Computed values

At the transition-state theory on r²SCAN+rVV10 level, one Xe atom in normal-density amorphous SiO<sub>2</sub> generated by bond switching (at one cell's bottleneck, in a ring of 10 Si and 10 O atoms, centred 2.56 Å from the nearest atom of the undisturbed glass, closest contact Xe to O 2.92 Å) (remark: not checked against measurements; the glass is a bond-switching model; uncertain by an order of magnitude or more; a real film may be far more permeable) shows a log10 of that cell's dilute-gas permeability in mol/(m s Pa) at 25 °C of -36.5, a log10 of that cell's dilute-gas permeability in mol/(m s Pa) at 200 °C of -28.4, a log10 of that cell's dilute-gas permeability in mol/(m s Pa) at 400 °C of -24.2 and a log10 of that cell's dilute-gas permeability in mol/(m s Pa) at 900 °C of -20.0. At the LAK on r²SCAN geometries level, a Ga atom (bonded to 4 O; 3.12 Å from the defect) at interstitial H (charge -1; as H on metal; nearest metals Zn at 1.7 Å, Ga at 1.7 Å, Zn at 2.8 Å, Ga at 3.1 Å and Ga at 3.1 Å) in amorphous Ga-Zn oxide (Ga:Zn = 5:1) (remark: such values missed their lab check; a learned potential made the glass; usually not the lowest form at this charge; the sign means little, as η is near 1) shows a C_Q(⁷¹Ga) of 17.9 MHz.